DFT results

r2SCAN run on SrAg4Ga2 (Cmmm) finished: unscreened free-electron (Drude) plasma energy = 5.79 eV, smallest principal value of unscreened ħω_p = 5.60 eV, lowest plasmon energy = 8.00 eV, −ε_1/ε_2 at 633 nm = 0.88, solar absorptivity of the opaque material = 31 %, visible transmittance T_vis at a film thickness of 10 nm = 34 %
r2SCAN run on Hf7SiO16 (P1) finished: second-order elastic constant C45 = -23.2 GPa, second-order elastic constant C46 = 14.4 GPa, second-order elastic constant C56 = 11.1 GPa